Calculated properties

1. SrPbTi2O6 (space group I-42m), 16 GPa: DFT (PBEsol) change in volume -7.083 %
2. BaSnCO (space group P3m1), at 3 GPa: DFT (PBEsol) change in volume -3.789 %
3. Cd2InSbO2 (space group I4/mmm), 5 GPa: DFT (PBEsol) change in volume -5.040 %
4. 2H beta-gallium selenide, 1.5 GPa: PBE+D3(BJ) change in volume -4.274 %
5. ZrTiSe4 (space group P-4m2), at 0.5 GPa: DFT (PBEsol) change in volume -0.588 %
6. TiSnS4 (space group I-4m2), at 3 GPa: DFT (PBE) change in volume -5.001 %
7. HfSSe (space group P-3m1), at 4 GPa: PBE+D3(BJ) change in volume -8.199 %
8. ordered PbS0.2Te0.8 (space group I4/mmm), 4.5 GPa: DFT (PBEsol) change in volume -7.792 %
9. ZrAgZnC2 (space group I-4m2), 1.5 GPa: DFT (PBE) change in volume -1.567 %
10. Ga3PAs2 (space group P3m1), 4 GPa: DFT (PBE) change in volume -5.228 %
11. Mg2Cd4Se3Te3 (space group P3m1), 1.5 GPa: DFT (PBEsol) change in volume -3.139 %
12. Cu2GaAl2 (space group P3m1), 6 GPa: DFT (PBEsol) change in volume -4.832 %
13. Ru2CoNiSi8 (space group P4mm), 12 GPa: DFT (PBE) change in volume -6.266 %
14. Co2IrPd2Si5 (space group P4mm), 3 GPa: DFT (PBEsol) change in volume -1.361 %
15. zinc tin nitride (space group R3m), 6 GPa: DFT (PBEsol) change in volume -3.814 %
16. Pd3Ni3GeSi2 (space group P-6), 12 GPa: DFT (PBEsol) change in volume -5.094 %
17. NaZnCO3F (space group P-6m2), 4 GPa: DFT (r2SCAN) change in volume -4.062 %
18. aluminum vanadate (space group P-42_1m), 8 GPa: DFT (PBEsol) change in volume -4.343 %
19. InScZnO4 (space group R3m), 4 GPa: DFT-LDA change in volume -2.244 %
20. ordered Ge0.25Si0.75C (space group R3m), 5 GPa: DFT (PBEsol) change in volume -2.813 %
21. Hf2Ti2VN5 (space group I4/mmm), 4 GPa: DFT (PBEsol) change in volume -1.347 %
22. gallium(III) selenide (space group P6_122), 4.5 GPa: DFT (PBEsol) change in volume -9.969 %
23. ordered Si0.5Sn0.5 (space group I-4m2), 6 GPa: DFT (r2SCAN) change in volume -6.937 %
24. MoRuN (space group I-4m2), 4 GPa: DFT (r2SCAN) change in volume -1.443 %
25. Hf3SSe5 (space group P3m1), 1 GPa: PBE+D3(BJ) change in volume -2.664 %
26. MnMoN2 (space group P-6m2), 3 GPa: DFT (PBEsol) change in volume -0.887 %
27. Mo3Fe3Al2C2 (space group P-4m2), 2 GPa: DFT (PBE) change in volume -0.925 %
28. GST124 (space group I-4m2), 1 GPa: DFT (r2SCAN) change in volume -2.117 %
29. Al2B4N5P (space group P3m1), 1.5 GPa: r2SCAN+D3(BJ) change in volume -4.918 %
30. rutile vanadium dioxide (space group P4_2/mnm), 2.5 GPa: DFT (r2SCAN) change in volume -0.934 %
31. TiNbO4 (space group P-4m2), 3 GPa: DFT (PBEsol) change in volume -1.690 %
32. ordered Pd2Ge0.5Si0.5 (space group P-6m2), 3 GPa: DFT (PBE) change in volume -1.831 %